DFT results

* α-cristobalite SiO2(101) with 4.9 single silanols per nm², etch step (*O)2SnF2 + HF(g) + H2O(g) → (*O)SnF3···*OH + H2O(g) (HF adding across the Sn-O back bond, with H2O as the proton's relay; once the site has reacted with 1 HF; Sn in place of the reacting Si atom; the site also has a dative bond to *OH), 1.63 nm² cell: r2SCAN+rVV10 slab HOMO energy vs. vacuum before the reaction step -8.36 eV, lowest unoccupied level of the slab relative to the vacuum level before reaction -3.53 eV, vacuum-aligned highest occupied level of the product slab, free of gaseous products -8.43 eV, E_LUMO of the reacted slab (E_vac = 0, any gas product removed) -2.98 eV
* initially clean Si(100)-p(2×2) with buckled dimers after adsorption of 16.9 F atoms per nm², 1.18 nm² cell: HSE06//r2SCAN+rVV10 (remark: a rebuilt layer, which a real surface needn't reach; r2SCAN+rVV10 missed its lab check on level shifts) slab VBM vs. vacuum -7.25 eV, absolute conduction band edge energy of the slab (vacuum scale) -5.22 eV
* amorphous Si3N4 with 4.3 NH2 and 4.3 NH per nm², etch step (*N)3Si(NH2) + H2O(g) → (*N)3Si(OH) + NH3(g) (H2O replacing NH2), at the Si that starts bonded to N at 1.73, N at 1.73, N at 1.79 and N at 1.79 Å, whose 1.73 Å bond breaks, 1.16 nm² cell: r2SCAN+rVV10 (remark: one patch of a glass that a learned potential made; one site of one small amorphous model; the surface is metastable, as it has a lower form) slab HOMO energy vs. vacuum before the reaction step -4.52 eV, lowest unoccupied level of the slab relative to the vacuum level before reaction -0.78 eV
* amorphous HfO2 with 6.7 OH per nm², after adsorbing 3.3 HCl per nm², 1.20 nm² cell: HSE06//r2SCAN+rVV10 (remark: a rebuilt layer, which a real surface needn't reach; one patch of a glass that a learned potential made) slab VBM vs. vacuum -7.40 eV, absolute conduction band edge energy of the slab (vacuum scale) -1.88 eV